{"formula": "BaHAt", "sg": "P4/nmm", "case": "(100) surface, 9.4 Å film", "xc": "DFT (r2SCAN)", "surface energy [J/m2]": 0.4}
{"formula": "SnTi₂V(110) surface", "sg": "P4/mmm", "case": "11.7 Å thick film", "xc": "HSE03", "remark": "doubtful: it includes the strain energy of another functional's geometry", "surface energy [J/m2]": 1.8}
{"formula": "NbWMo3", "sg": "I4mm", "case": "(110) surface, 8.9 Å film", "xc": "r2SCAN+SOC", "remark": "doubtful: it includes the strain energy of another functional's geometry", "surface energy [J/m2]": 3.0}
{"formula": "Pd₃Ta₂(110) surface", "sg": "I4/mmm", "case": "7.9 Å thick film", "xc": "TM", "remark": "doubtful: it includes the strain energy of another functional's geometry", "surface energy [J/m2]": 2.7}